Simulation summary

| Crystal | Symmetry | System | Theory | Result |
|---|---|---|---|---|
| B<sub>6</sub>AsSb<sub>5</sub> | P3m1, #156 | - | HSE06@PBE | calculated E<sub>g</sub> 1.2 eV |
| Hf<sub>3</sub>Zr<sub>3</sub>N<sub>4</sub>O<sub>6</sub> | Cm, #8 | [010] axis strained by +3%, remaining dimensions unchanged | r²SCAN | average distance from each atom to its closest neighbor 2.094 Å; minimum distance from Hf to its nearest neighbors 1.989 Å; maximum first-shell Hf–neighbour separation r<sub>max</sub> 2.292 Å |